{"formula": "lanthanum interstitial in amorphous ZrB2", "case": "starting positions at the largest voids, after relaxation, mean over sites", "xc": "PBEsol on r²SCAN geometries", "remark": "the same calculation in r2SCAN missed its lab check; a learned potential made the glass; other atoms move most in some hops; single hops understate the barrier to diffusion", "lowest single-hop migration barrier [eV]": 2.37, "insertion energy at the transition state of the easiest hop, with respect to bulk La [eV]": 4.21}